Simulation summary

## Y3Pd2Cu in P21/m
r2SCAN results
real dielectric function ε1(633 nm): -4.8
imaginary part of the dielectric constant at a wavelength of 633 nm: 14

## Ba3F8 in Cm
r2SCAN shifted to the HSE06 gap results
direct absorption edge (α = 1 μm⁻¹): 3.28 eV
calculated absorption edge offset above Eg: 0.04 eV
direct absorption edge (α = 10 μm⁻¹): 3.48 eV
direct absorption coefficient at 589 nm: 0.00 per μm
theoretical maximum power conversion efficiency of a 0.5 μm thick solar cell from direct absorption: 2.4 %

## DySrRbCl6 in P-31c
r2SCAN+rVV10 results
E_f: -2.68 eV atom⁻¹

## K2CsSb2Br9 in P-3m1
r2SCAN+rVV10 results
in-plane electron effective mass m*ab: 0.46 mₑ
electron effective mass along c: 0.37 mₑ

## SrGeTeO6 in P312
r2SCAN results
Ge–O nearest-neighbor distance: 1.90 Å
Te–O nearest-neighbor distance: 1.93 Å
Sr–O nearest-neighbor distance: 2.54 Å

## HfSc2As3 in I4/mmm
r2SCAN results
Bader partial charge averaged over Sc sites: 1.65 e
Bader partial charge averaged over Hf sites: 1.81 e
Bader partial charge averaged over As sites: -1.70 e

## Pb2CoPuO6 in C2/m
r2SCAN+U results
CBM effective mass: 5.80 mₑ

## InSe2H in Cc
r2SCAN+rVV10 shifted to the HSE06 gap results
long-wavelength refractive index: 2.38
high-frequency dielectric constant ε∞: 5.69
RI at 589 nm: 2.58
birefringence Δn at long wavelengths: 0.102
optical birefringence at 589 nm: 0.154
direct absorption edge (α = 1 μm⁻¹): 2.23 eV